Calculated properties

CuPt2Co5 in P3m1; LDA; computed band gap: 0.0 eV
PbFCl-type BaFCl, at a pressure of 0.5 GPa; rSCAN; conduction-band effective mass: 0.54 mₑ